[MACE-MPA-0 (machine-learned potential)] tetragonal Mn₂In₃ intermetallic [P4/m, #83] (remark: not the ground state): formation energy = 0.22 eV per atom
[DFT-HSE06] Hg2Zn5S7 [I-4m2]: formation energy = -0.75 eV per atom
[DFT-HSE06] InAl2GaSb3As [Pm]: formation energy = -0.27 eV per atom
[DFT-r2SCAN] La2Mn4RhB4 [Fmmm]: formation energy = -0.34 eV per atom
[DFT-PBEsol] BaPbCl4 [P4/mmm]: formation energy = -1.91 eV per atom
[PET-MAD-S 1.6 (machine-learned potential)] rhombohedral vanadium gallium carbide (V₂GaC) [R3̄m, #166]: formation energy = -0.57 eV per atom
[DFT-HSE06] EuCu2Al [R-3m]: formation energy = -0.25 eV per atom
[r²SCAN-L] Lu2CuO4 [I4/mmm]: formation energy = -2.83 eV per atom